Simulation summary

According to B2GP-PLYP-D3(BJ)//ωB97X-D3(BJ), gaseous MnO (name: manganese monoxide) (remark: not checked against measurements; spin-contaminated) has a vertical electron affinity of 1.54 eV, an electron affinity E(optimized neutral) − E(optimized anion) of 1.56 eV and a negative-ion vertical detachment energy of 1.62 eV.
At the CCSD(T)//ωB97X-D3(BJ) level, gaseous AlMe2(NH3) (name: amminedimethylaluminium) (remark: not checked against measurements; spin-contaminated) shows a vertical electron affinity of 0.26 eV.
According to CCSD(T)//ωB97X-D3(BJ), gaseous MoFCl3 (name: trichlorofluoromolybdenum) (remark: not checked against measurements; spin-contaminated) has a vertical electron affinity of 1.73 eV.
According to ωB97M-V//ωB97X-D3(BJ), gaseous InBrI (name: bromoiodoindium) (remark: not checked against measurements; probably a little low, as the bonds to iodine come out too short) has a vertical electron affinity of 2.65 eV and a negative-ion vertical detachment energy of 3.56 eV.
According to r²SCAN-D4//ωB97X-D3(BJ), gaseous TeI4 (name: tellurium tetraiodide) (remark: not checked against measurements; probably a little low, as the bonds to iodine come out too short) has a vertical electron affinity of 2.47 eV and a negative-ion vertical detachment energy of 3.82 eV.
At the B2GP-PLYP-D3(BJ)//ωB97X-D3(BJ) level, gaseous BH(PH3) (name: hydrido(phosphine)boron) (remark: not checked against measurements; spin-contaminated; an electronic state is unsure) shows a vertical electron affinity of -0.26 eV.
At the CCSD(T)//ωB97X-D3(BJ) level, gaseous CHBr (name: bromomethylene) (remark: not checked against measurements; a ground state's spin is unsure; spin-contaminated) shows a vertical electron affinity of 1.17 eV and an electron affinity E(optimized neutral) − E(optimized anion) of 1.48 eV.
At the PBE0-D3(BJ)//ωB97X-D3(BJ) level, gaseous Mo(MeCp)(CO) (name: carbonyl(methylcyclopentadienyl)molybdenum) (remark: not checked against measurements; a ground state's spin is unsure) shows a vertical electron affinity of 0.58 eV, an electron affinity E(optimized neutral) − E(optimized anion) of 0.74 eV and a negative-ion vertical detachment energy of 0.84 eV.
According to ωB97M-V//ωB97X-D3(BJ), gaseous SiFCl (name: chlorofluorosilylene) (remark: not checked against measurements) has a vertical electron affinity of 0.42 eV and a negative-ion vertical detachment energy of 0.87 eV.
According to B2GP-PLYP-D3(BJ)//ωB97X-D3(BJ), gaseous Co(allyl)(CO) (name: (allyl)(carbonyl)cobalt) (remark: not checked against measurements; spin-contaminated; an electronic state is unsure) has a vertical electron affinity of 0.05 eV.
According to B2GP-PLYP-D3(BJ)//ωB97X-D3(BJ), gaseous CrO2I2 (name: diiododioxochromium) (remark: not checked against measurements; the double hybrid and the other functionals disagree; spin-contaminated; probably a little low, as the bonds to iodine come out too short) has a vertical electron affinity of 1.33 eV and a negative-ion vertical detachment energy of 1.11 eV.
According to ωB97M-V//ωB97X-D3(BJ), gaseous WCl5(OH) (name: pentachloro(hydroxo)tungsten) (remark: not checked against measurements; far from the other functionals) has a vertical electron affinity of 3.92 eV, an electron affinity E(optimized neutral) − E(optimized anion) of 4.19 eV and a negative-ion vertical detachment energy of 4.40 eV.